Computed values

ωB97M-V//PBE0-D3(BJ) gives the gas-phase reaction BCl2(NHEt) → BCl2(NH2) + C2H4 (remark: not checked against measurements) a reaction enthalpy at 298 K of 74.6 kJ/mol, a Gibbs energy of reaction at 298 K and 1 bar of 31 kJ/mol, a Gibbs energy of reaction at 500 K and 1 bar of -1 kJ/mol and a Gibbs energy of reaction at 700 K and 1 bar of -32 kJ/mol.
r²SCAN-D4//PBE0-D3(BJ) gives the gas-phase reaction TeH(SMe) → Te + MeSH (remark: not checked against measurements; spin-orbit coupling is treated only roughly) a reaction enthalpy at 298 K of 124.6 kJ/mol.
ωB97M-V//PBE0-D3(BJ) gives the gas-phase reaction Ge(NMe2)4 + H2S → Ge(NMe2)3(SH) + HNMe2 (remark: not checked against measurements) a reaction enthalpy at 298 K of -30.4 kJ/mol, a Gibbs energy of reaction at 298 K and 1 bar of -44 kJ/mol, a Gibbs energy of reaction at 500 K and 1 bar of -54 kJ/mol and a Gibbs energy of reaction at 700 K and 1 bar of -64 kJ/mol.
CCSD(T)//PBE0-D3(BJ) gives the gas-phase reaction Al(C2H5)2(EtCp) → Al(C2H5)2(CH3) + cyclo[C(CH2)CHCHCHCH] (remark: not checked against measurements) a reaction enthalpy at 298 K of 148.4 kJ/mol.